Simulation summary

[LAK with a full core hole on r2SCAN geometries] a-In–Ga–Zn–O with cation ratio In:Ga:Zn = 2:1:3, O atom (neighbours Ga at 1.88 Å (which has 4 O), Ga at 1.90 Å (5 O), Zn at 1.96 Å (4 O)), quenched structure 3, no defects, broadening of 1 eV, energy axis shifted so the ZnO peak matches experiment (remark: not checked against measurements; a learned potential made the glass): maximum cross-section σ_max of the 1st of 2 O K-edge absorption peaks = 1.05 Mb, X-ray absorption cross-section σ at the 2nd of 2 O K-edge peaks = 0.84 Mb
[ωB97M-V/SMD//B3LYP-D4 with 12 explicit outer waters and a learned potential's vibrations] aqueous conversion of [Bi(C3H4N2)2(H2O)6]³⁺ (square antiprismatic, singlet, ligand bound by 2 ring N, protonated at ring N ×2) to [Bi(C3H4N2)2(H2O)5]³⁺ (pentagonal bipyramidal, singlet, ligand bound by 2 ring N, protonated at ring N ×2), balanced by liquid water; ligand, in any protonation state: pyrazole (remark: not checked against measurements; unsure by about 10 kJ/mol): ΔG° at 25 °C = 27.0 kJ mol⁻¹
[r2SCAN ΔSCF on r2SCAN+rVV10 geometries] clean C54-TiSi₂(001), surface Ti atom (bonded to 8 Si, and to C of the adsorbate; 0.1 Å below the adsorbate-free surface's top heavy atom; one of 2 alike) beside intact adsorbed CF, at a coverage of 0.64/nm² (remark: its lab check passed, but had no case like this; the thin slab distorts; the surface is metastable, as it has a lower form; its calibration, in a metal, may not carry over; at best metastable, as a reacted form is lower): Ti 2p3/2 binding energy (referenced to the Fermi level, calibrated to one measured line) = 453.78 eV
[r2SCAN] Ti₂CN (space group I4₁/amd, tetragonal), osmium interstitial migration, ordered phase of the alloy: net Bader charge of the Os atom in the transition state = 0.30 e, magnetic moment of Os at the transition state = 0 Bohr magnetons, defect relaxation volume in the saddle-point configuration = 27.2 Å3, minimum Os-N distance at the transition state = 1.84 Å, minimum Os-C distance at the transition state = 2.11 Å, minimum Os-Ti distance at the transition state = 2.19 Å
[RPBE//r2SCAN+rVV10] five-coordinate site of α-AlF₃(011̄2), reaction Al* + 3 F* + 2 iPrOH(g) → Al vacancy + AlF(OiPr)2(g) + 2 HF(g) at a top Al atom (originally bonded to 5 F), surface area of 1.92 nm² per cell (remark: r2SCAN+rVV10 missed its lab check on which materials etch): energy change of the overall reaction per etched atom = 4.37 eV
[r2SCAN] amorphous In-Ga oxide (In:Ga = 1:5), O atom (bonded to 2 In and 2 Ga; 2.49 Å from the defect) at an O vacancy (charge 0; the missing O was bonded to 4 Ga; nearest metals Ga at 1.5 Å, Ga at 2.0 Å, Ga at 2.3 Å, Ga at 2.4 Å and Ga at 3.3 Å) (remark: not checked against measurements; a learned potential made the glass; with the core hole its sign may differ): O 1s binding energy shift in the initial-state approximation, relative to the O mean in the pristine film = 0.29 eV, O 1s binding energy shift without final-state effects, relative to the same atom in the absence of the defect = 0.09 eV
[r2SCAN+rVV10] monoclinic HfO₂(1̄11) bearing 2.3 terminal OH, 2.3 bridging OH and 2.3 H₂O per nm² (hydroxylated), reaction O-H* + TiCl4 → O-TiCl3* + HCl (first ligand exchange), in-plane supercell area of 1.31 nm² (remark: not checked against measurements; other bonds change too): energy of reaction ΔEr (reactants and products both separated) = -1.29 eV, reaction energy ΔE from non-interacting reactants to adsorbed products, desorption not included = -1.80 eV, energy required to desorb the gaseous product = 0.51 eV
[optB88-vdW//rev-vdW-DF2] bond scission step CoCl₂* → CoCl* + Cl* on the Al/Co-terminated (110) facet of CoAl decorated with Al adatoms at 14.3 nm⁻², in-plane cell area 0.91 nm² (remark: the same calculation in rev-vdW-DF2 missed its lab check on clean surfaces' barriers; the clean surface's value is doubtful): TS energy shift, covered minus clean surface, gas-referenced = -1.49 eV
[rev-vdW-DF2] H-passivated Si(100)-2×1 surface made up of H–Si–Si–H dimers, band of the antisymmetric Si-O stretch of O bonded to C and Si (mixed with the O-C stretch of CH3 bonded to O; one mode per cell) at the reacting site after the step Si-H* + SiPh(OMe)3 → Si-SiPh(OMe)2* + MeOH, in-plane cell area of 1.2 nm² (remark: not checked against measurements; the product may have lower forms): IIR per cell (E ⊥ surface) = 11 km/mol
[vdW-DF2] MoO₂Cl₂/TiC(100) adsorption system with a bare substrate, coverage 0.82 × 10¹⁴ cm⁻², molecular state (remark: the same calculation in r2SCAN+rVV10 missed its lab check): adsorption energy (negative if bound) = -2.88 eV
[r2SCAN+rVV10] W(110) (clean), band of the Ru-C stretch of C bonded to O, Ru and two W (mixed with the symmetric W-C stretch of C bonded to O, Ru and two W; the higher in wavenumber of 2 such; one mode per cell) at the reacting site after the step Ru(dmbd)(CO)3 → Ru(dmbd)(CO)2* + CO* (dmbd = 2,3-dimethylbutadiene), in-plane cell area of 1.1 nm² (remark: such values missed their lab check in r2SCAN+rVV10; the product may have lower forms): harmonic frequency = 560 cm⁻¹
[r2SCAN] Ga diffusion along the coincidence interface of Ru(0001) with Ti-terminated TiN(111), matched at 16:13 surface cells, rotated by 13.9°, TiN strained by 0.3% and 0.3% (remark: this method missed its lab check; an idealized interface): solute segregation energy from the preferred site in bulk ruthenium (negative for binding) = -0.53 eV
[r2SCAN molecular dynamics] hydroxylated monoclinic ZrO₂(1̄11), 4.5 bridging OH groups per square nanometre, recoil ejection of Zr from the surface, Zr knocked outward at 0° to the surface normal, starting 2.05 Å below the highest atom, 6 Zr-O bonds to the substrate, 1.33 nm² supercell at 0 K (remark: not checked against measurements; may be off, as the trajectory didn't conserve energy well; the free atom's calculated spin isn't the real one's; a weaker kick sends it skimming sideways, and might free it in the end): recoil ejection threshold for Zr leaving as ZrO₂ = 22.0 eV
[r2SCAN] a-In–Ga–Zn–O with cation ratio In:Ga:Zn = 3:1:1, O atom (bonded to 3 In; 2.59 Å from the defect) at interstitial H (charge +1; as a hydroxyl; nearest metals In at 2.5 Å, Ga at 2.6 Å, In at 2.7 Å, In at 2.7 Å and In at 2.7 Å) (remark: not checked against measurements; a learned potential made the glass; without the cell's charged background, about 0.2 eV higher per unit of positive charge; with the core hole its sign may differ): O 1s binding energy shift in the initial-state approximation, relative to the O mean in the pristine film = 0.28 eV, O 1s binding energy shift without final-state effects, relative to the same atom in the absence of the defect = 0.23 eV
[transition-state theory on HSE06-D3(BJ)//r2SCAN+rVV10] α-cristobalite SiO₂(101) with a single-silanol surface concentration of 4.9 × 10¹⁴ cm⁻², reaction O-SiH2(SiH3)* + H2O → O-SiH2(OH)* + SiH4 (co-reactant's ligand exchange; following O-H* + Si3H8 → O-SiH2(SiH3)* + SiH4; the grafted Si is bonded to one O of the surface), in-plane supercell area of 1.63 nm² (remark: r2SCAN+rVV10 missed its lab check on barriers): log10(r/s⁻¹) per free site from the gas at 1 Torr and 100 °C = -10.5, log10(r/s⁻¹) per free site from the gas at 1 Torr and 200 °C = -8.1, log10(r/s⁻¹) per free site from the gas at 1 Torr and 300 °C = -6.6, log10(r/s⁻¹) per free site from the gas at 1 Torr and 400 °C = -5.4, log10 surface reaction rate constant (s⁻¹, from the adsorbed state, 100 °C) = -8.6, log10 surface reaction rate constant (s⁻¹, from the adsorbed state, 200 °C) = -4.4
[ωB97M-V/C-PCM//B3LYP-D4] splitting of Ge(SiH₃)₂(OH)-SiH₃ (model cluster for SiGe) at its Ge–Si bond by the HF₂⁻ anion together with the NH₄⁺ cation in aqueous medium, explicit solvation by 3 extra waters, 1 molar etchant in preassociated form, direct channel, not via an adduct (remark: this method missed its lab check): ΔGRC relative to isolated reactants (T = 25 °C) = 23.0 kJ mol⁻¹, Gibbs free energy of the intermediate (bond cleaved, new group on the central atom) relative to the separated reactants at 25 °C = 156.9 kJ mol⁻¹, ΔGPC relative to isolated reactants (T = 25 °C) = -7.8 kJ mol⁻¹